{"compound": "amorphous-phase InGaZnO4", "system": "O atom (neighbours Ga at 1.92 Å (which has 5 O), Zn at 1.97 Å (4 O), Zn at 2.06 Å (5 O), In at 2.18 Å (5 O)), sample 8, generated by quenching, no defect introduced", "method": "HSE06 ΔSCF on r2SCAN geometries", "remark": "not checked against measurements; a learned potential made the glass", "O 1s XPS binding energy shift vs. the mean over O atoms in the defect-free film [eV]": 0.05}